Crystal, Symmetry, Method, Modulus of rigidity (G) [GPa], E [GPa], Negative ratio of transverse to axial strain, Density ρ [g/cm^3], Bulk modulus under hydrostatic loading [GPa], A^U
Sc6NiIr5, Cmmm, r2SCAN, 66.8, 177, 0.32, 10.9, 167, 0.46
cubic Cl6Cs2NaTb, Fm-3m, r2SCAN+rVV10, 14.2, 35.7, 0.26, 3.62, 24.6, 0.43
hexagonal CrSb2Zr6, P-62m, r2SCAN, 57.6, 146, 0.27, 7.08, 104, 0.32
rhombohedral In2Mg2Pd3, R-3m, r2SCAN, 40.3, 106, 0.32, 7.66, 94.1, 0.09